{"formula": "rutile SnO2", "sg": "P42/mnm", "case": "Pd on Sn's site, charge +1, spin 1/2, about C2v symmetry, nucleus: Sn with 6 O at 2.06 to 2.09 Å, 4.87 Å from the atom with the most spin, mean of 4 alike", "xc": "PBEsol on HSE06 geometries", "Voronoi atomic spin population ρ [electrons]": 0.000}
{"formula": "loss of one O atom from adsorbed MoOCl4 to the Mo(110) surface, leaving MoCl4* and O*, at a zinc precoverage of 14.3 atoms per nm²", "case": "A = 1.12 nm²", "xc": "optB88-vdW//rev-vdW-DF2", "remark": "the same calculation in rev-vdW-DF2 missed its lab check on clean surfaces' barriers; only an estimate, as no saddle converged", "activation energy from the adsorbed reactant [eV]": 1.58, "apparent activation energy relative to the gas-phase reactant [eV]": -1.04}
{"formula": "InSb (F-43m) with As on 3.12% of the Sb sites (4.5×10²⁰ cm⁻³)", "case": "periodic array of neutral dopants, at the undoped r2SCAN+rVV10 lattice, no spin-orbit coupling", "xc": "HSE06 on r2SCAN geometries", "remark": "this method missed its lab check", "theoretical bandgap shift upon doping, measured between the host-like band edges [eV]": -0.069}
{"formula": "oxygen vacancy in amorphous In–Sn–Zn–O (In:Sn:Zn = 4:1:1)", "case": "mean across sites, EF at CBM, reservoir ½O2", "xc": "DFT-r2SCAN", "remark": "a learned potential made the glass; not checked against measurements", "formation energy in charge state +2 [eV]": 1.78}
{"formula": "amorphous HfO2 with 6.7 OH groups/nm²", "case": "surface O atom (bonded to Hf, and to Hf of the adsorbate; 0.3 Å below the adsorbate-free surface's top heavy atom) beside the adsorbed product of the step O-H* + O-Hf(NMe2)3* → (O)2Hf(NMe2)2* + HNMe2 (earlier: Hf(NMe2)4 binds at O-H and loses NMe2 as HNMe2), adsorption density 0.84 nm⁻²", "xc": "r2SCAN ΔSCF on r2SCAN+rVV10 geometries", "remark": "its lab check passed, but had no case like this; one small patch, and a learned potential made the glass; the product may have lower forms", "O 1s BE (vs. E_vac of the adsorbate-free surface, one-point calibration to experiment) [eV]": 534.09, "O 1s core-level shift with respect to the substrate line [eV]": -0.26, "initial-state component of the O 1s binding energy shift with respect to the substrate line [eV]": -0.40, "final-state contribution to the O 1s core-level shift relative to the substrate peak [eV]": 0.14}
{"formula": "amorphous InGaO_x (In/Ga = 1/1)", "case": "O atom (neighbours Ga at 1.90 Å (which has 4 O), Ga at 1.93 Å (4 O), Ga at 1.98 Å (5 O); 2.38 Å from the defect) at an O vacancy (charge 0; the missing O was bonded to 3 Ga; nearest metals Ga at 1.5 Å, Ga at 1.6 Å, Ga at 2.4 Å, In at 3.4 Å and Ga at 3.4 Å)", "xc": "HSE06 ΔSCF on r2SCAN geometries", "remark": "not checked against measurements; a learned potential made the glass", "ΔBE(O 1s) relative to the O mean in the defect-free film [eV]": 0.68}
{"formula": "Al2O3/GaN(0001) interface", "case": "O atom (bonded to 2 Al at 1.80 to 1.87 Å and 1 Ga at 1.84 Å; 2.9 Å from the defect's centre; 0.7 Å into the amorphous Al2O3 from the interface at the Ga face (0001) of GaN) at an O vacancy with added 2 H (charge 0; 0.7 Å into the amorphous Al2O3 from the interface at the Ga face (0001) of GaN) in a stack", "xc": "DFT-HSE06", "remark": "one small model of the interface; the glass has partly ordered", "ground-state intrinsic atomic orbital (IAO) charge on the oxygen atom [e]": -0.83}
{"formula": "elementary step *CH3NH → *CH2NH + *H on tetragonal-phase MoSi2(110) with mixed Mo/Si termination", "xc": "harmonic transition-state theory on r2SCAN+rVV10//rev-vdW-DF2", "remark": "the same calculation in rev-vdW-DF2 missed its lab check on barriers", "log10 of the rate constant of the forward reaction in s⁻¹ at 200 °C": 3.7, "log10 of the rate constant of the forward reaction in s⁻¹ at 300 °C": 5.2, "log10 of the rate constant of the forward reaction in s⁻¹ at 400 °C": 6.3, "log10 of the backward rate constant in site⁻¹ s⁻¹ at 300 °C and unit coverages": 3.0}
{"formula": "amorphous SiO2 with 4.1 OH per nm²", "case": "etch step (*O)3Si(OH) + HF(g) + HF(g) → (*O)2SiF(OH) + *OH + HF(g) (HF breaking the Si-O back bond, with a second HF as the proton's relay), at a site where one Si atom starts bonded to O at 1.60, O at 1.63, O at 1.64, O at 1.64 Å, 1.45 nm² cell", "xc": "transition-state theory on ωB97M-V//r2SCAN+rVV10", "remark": "r2SCAN+rVV10 missed its lab check on barriers; one patch of a glass that a learned potential made; one site of one small amorphous model; the surface is metastable, as it has a lower form", "log10 of the kinetic constant in s⁻¹ for the adsorbed molecule passing over the barrier at 25 °C": -9.3, "log10 of the kinetic constant in s⁻¹ for the adsorbed molecule passing over the barrier at 250 °C": -0.2, "log10 of the kinetic constant in s⁻¹ for the adsorbed molecule passing over the barrier at 600 °C": 4.7}
{"formula": "ZrN", "sg": "#225", "case": "O substituting for N at the cation-centred (111) coherent twin boundary", "xc": "PBEsol on r2SCAN geometries", "remark": "not checked against measurements; the reference site may not be converged", "segregation energy at the site closest to the fault plane (negative = bound) [eV]": -0.044}
{"formula": "amorphous InGaO_x (In/Ga = 3/1)", "case": "O atom (bonded to 2 In and 1 Ga; 2.80 Å from the defect) at interstitial H (charge -1; as H on metal; nearest metals Ga at 1.7 Å, In at 2.3 Å, Ga at 2.9 Å, Ga at 3.2 Å and In at 3.3 Å)", "xc": "DFT-r2SCAN", "remark": "not checked against measurements; a learned potential made the glass; usually not the lowest form at this charge; without the cell's charged background, about 0.2 eV higher per unit of positive charge; with the core hole its sign may differ", "initial-state O 1s binding energy relative to the average for oxygen in the defect-free film [eV]": 0.03, "O 1s binding energy shift in the initial-state approximation, relative to the same atom without the defect [eV]": 0.04}
{"formula": "WO3", "sg": "#14", "case": "hydrogen interstitial defect", "xc": "DFT-HSE06", "remark": "a lower state may be missing; a less sure level; the host's gap is unsure", "(+/0) level's depth below the conduction band minimum [eV]": 0.21}
{"formula": "amorphous In-Ga oxide (In:Ga = 2:1)", "case": "O atom (bonded to 3 In and 1 Ga; 2.95 Å from the defect) at interstitial H (charge +1; as a hydroxyl; nearest metals In at 2.3 Å, In at 2.5 Å, In at 2.8 Å, In at 2.8 Å and In at 2.8 Å)", "xc": "HSE06 on r2SCAN geometries", "remark": "such values missed their lab check; a learned potential made the glass", "NQCC C_Q for ¹⁷O [MHz]": 3.48}
{"formula": "bare Al(111)", "case": "F atom (bonded to Al of the surface; one of 2 alike) of reacted NF3 (split into N (on Al) and 3 × F (on Al)), coverage 0.91 per nm²", "xc": "r2SCAN+rVV10", "remark": "other products may be lower", "F–Al(surf) bond length [Å]": 1.66, "z coordinate relative to the highest non-hydrogen atom of the slab without adsorbate [Å]": 2.7}
{"formula": "gaseous MoCl(OH)", "case": "name: chloro(hydroxo)molybdenum", "xc": "binary-encounter-Bethe (BEB) theory on G0W0 levels//ωB97X-D3(BJ)", "remark": "not checked against measurements", "peak value of the total electron ionisation cross-section Q_ion [Å²]": 11.5, "electron energy at which the ionization cross section peaks [eV]": 72}
{"formula": "non-crystalline In–Ga–Zn oxide with [In]:[Ga]:[Zn] = 2:1:3", "case": "Zn atom (bonded to 4 O; 3.64 Å from the defect) at an O vacancy (charge +2; the missing O was bonded to 2 In and 1 Zn; nearest metals Zn at 2.3 Å, In at 2.3 Å, In at 2.8 Å, In at 3.1 Å and In at 3.2 Å)", "xc": "DFT-r2SCAN", "remark": "such values missed their lab check; a learned potential made the glass; the sign means little, as η is near 1", "QCC C_Q for Zn-67 [MHz]": -11.9, "asymmetry ηQ of the quadrupole coupling tensor": 0.97}